Simulation summary

RbAu(SeO4)2 (space group C2/m), holes
functional: r2SCAN with spin–orbit coupling
remark: The holes are so heavy that they may hop rather than move in bands, which the calculation assumes
(S²σ/τ)_max at room temperature: 13 ×10¹⁰ W/(m K² s)
(S²σ/τ)_max at T = 600 K: 16 ×10¹⁰ W/(m K² s)
(S²σ/τ)_max at T = 900 K: 15 ×10¹⁰ W/(m K² s)